Computed values

* ilmenite-type magnesium titanium trioxide, Bi dopant on a Mg site, 1 out of 8: optB86b-vdW (remark: doubtful: it includes the strain energy of another functional's geometry) substitution energy 5.85 eV
* ordered Sc₀.₄Ga₀.₂Al₀.₄N (R3̄m), neutral antisite Al on the Ga sublattice, 40 atoms/cell: r2SCAN mean outward shift of the defect site's first shell of neighbours -0.037 Å, largest shift of a host atom 0.037 Å
* cubic Y2O3 (Ia-3): evGW@r²SCAN calculated widest gap near the Fermi level 6.043 eV, calculated gap between filled and empty levels 6.043 eV [experimental value: band gap 5.6 eV (cubic)]
* AgGe₂Hf (P4/nmm), (101) facet, 10.7-Å-thick slab: HSE06 calculated band gap 0.00 eV
* NbSeTi (P4/nmm), P dopant on a Se site, 1 out of 8: r²SCAN+D3(BJ)-ATM density of states within about 0.4 eV of the Fermi level 0.611 states/eV per atom
* PtSi₄Ti₃ (Pm), Mo dopant on a Ti site (site 3 of 3), 1 out of 12: optB88-vdW (remark: doubtful: it includes the strain energy of another functional's geometry) substitution energy 1.14 eV
* ordered PtS₀.₅Se₁.₅ (Cm), 2D form, 1 ML: r²SCAN+D3(BJ) (remark: doubtful) electron affinity 4.59 eV
* CoNi₂Ru (P6̄m2), (112̄0) facet, 6.4-Å-thick slab: r2SCAN magnetic moment 1.12 μB/atom
* C₂Sc₄SeSn (P6̄m2), (112̄0) facet, 3.4-Å-thick slab: PBEsol (remark: doubtful) density of states within about 0.2 eV of the Fermi level 0.072 states/eV per atom
* IrRhSiZn (F4̄3m), (110) facet, 8.4-Å-thick slab: r²SCAN+D3(BJ)+SOC work function 5.06 eV
* Ag₈Sn₃ (C2/m), (100) facet, 13.6-Å-thick slab: HISS calculated band gap 0.00 eV
* lanthanum scandium oxide (LaScO₃) (P6̄m2), (112̄0) facet, 14.8-Å-thick slab: HSE06 mean distance to the nearest neighbour 2.148 Å, distance between the film's outermost nuclei 14.53 Å, shortest distance between two atoms 1.892 Å